Simulation summary

At the HISS level, a rhodium interstitial in α-Al2O3 (space group R-3c, rhombohedral) (total spin moment of 2 μB in the +1 charge state and 1 μB in the 0 charge state) (remark: such barriers missed their lab check, and real ones can be far lower) shows a Marcus barrier for electron capture in charge state +1 of 0.07 eV and a Marcus hole-capture barrier, q = 0 of 2.07 eV.